rock-salt ZnS: theory against experiment

Bulk modulus. Calculations give 86.79 GPa with DFT (PBE), 87.52 GPa with CHGNet 0.3.0 (machine-learned potential), 88.21 GPa with optB88-vdW, 87.38 GPa with revPBE, 88.22 GPa with SevenNet-l3i5 (machine-learned potential), 99.97 GPa with DFT (PBEsol), 95.51 GPa with HSE06 hybrid DFT, 87.94 GPa with PET-OMAD-S (machine-learned potential), 98 GPa with r2SCAN meta-GGA, 109.7 GPa with DFT-LDA and 84.49 GPa with MACE-MPA-0 (machine-learned potential). In the lab it is 85 GPa (high-pressure phase, powder, isothermal, extrapolated to zero pressure, derivative assumed 4, static compression).